Computed values

gaseous Pt(OH)⁻ (singlet, anion of: hydroxoplatinum) was studied in ωB97X-D3(BJ), where its Pt–O separation equals 1.928 Å.
Within ωB97X-D3(BJ), gaseous PtOCl2⁻ (doublet, anion of: dichlorooxoplatinum) is found to have a Pt–O separation of 1.794 Å, a Pt–Cl distance (center to ligand) of 2.295 Å, a ∠Cl–Pt–Cl of 159 deg and a Cl–Pt–O angle of 101 deg.
the reactant complex of the gas-phase ligand exchange Pt(acac)2 + Zn(C2H5)2 → Pt(C2H5)(acac) + Zn(C2H5)(acac) (singlet; acac: acetylacetonate) was studied in ωB97X-D3(BJ), where its Pt–O distance (bond broken in the reaction) equals 1.98 Å, its Mayer bond order for the platinum–oxygen bond that undergoes cleavage in the reaction equals 1.14, its Zn–C distance (bond broken in the reaction) equals 1.98 Å, its Mayer bond order for the zinc–carbon bond that undergoes cleavage in the reaction equals 0.97, its Pt-C internuclear distance for the bond formed in going from reactants to products equals 4.32 Å and its Pt-C Mayer bond order (bond formed by the reaction) equals 0.00.
the reactant complex of the gas-phase protolysis Pt(acac)2 + HCOOH → Pt(HCOO)(acac) + Hacac (singlet; Hacac: acetylacetone (enol), acac: acetylacetonate) was studied in ωB97X-D3(BJ), where its Pt–O distance (bond broken in the reaction) equals 1.99 Å, its Mayer bond order for the platinum–oxygen bond that undergoes cleavage in the reaction equals 1.15, its H–O distance (bond broken in the reaction) equals 0.99 Å, its Mayer bond order for the hydrogen–oxygen bond that undergoes cleavage in the reaction equals 0.91, its Pt-O internuclear distance for the bond formed in going from reactants to products equals 4.02 Å and its Pt-O Mayer bond order (bond formed by the reaction) equals 0.00.
the transition state of the gas-phase protolysis Pt(acac)2 + HCOOH → Pt(HCOO)(acac) + Hacac (singlet path; Hacac: acetylacetone (enol), acac: acetylacetonate) was studied in ωB97X-D3(BJ), where its r_Pt–O (breaking bond) equals 2.03 Å, its MBO of the breaking Pt–O bond equals 0.55, its r_H–O (breaking bond) equals 1.01 Å, its MBO of the breaking H–O bond equals 0.81, its forming Pt–O bond length equals 2.05 Å and its Mayer bond order of the incipient Pt···O bond equals 0.47.
the transition state of the gas-phase protolysis Pt(acac)2 + N2H4 → Pt(NH2NH)(acac) + Hacac (singlet path; Hacac: acetylacetone (enol), acac: acetylacetonate) was studied in ωB97X-D3(BJ), where its r_Pt–O (breaking bond) equals 2.02 Å, its MBO of the breaking Pt–O bond equals 0.48, its r_H–N (breaking bond) equals 2.25 Å, its MBO of the breaking H–N bond equals 0.04, its forming Pt–N bond length equals 1.98 Å and its Mayer bond order of the incipient Pt···N bond equals 0.96.